First-principles data

Mg2SnBr6 (space group P-31m) | HSE06 | calculated bandgap in the monolayer limit 3.88 eV
triclinic tungstic oxide (space group P-1), V_O defect, 2i site at (0.22, 0.03, 1.01), under the growth conditions most favorable for the defect | r2SCAN with HSE06 band edges (remark: further charges may be stable) | formation energy at the VBM for charge state +2 -4.11 eV | formation energy at the VBM for charge state +1 -1.17 eV | formation energy at the VBM for charge state 0 1.79 eV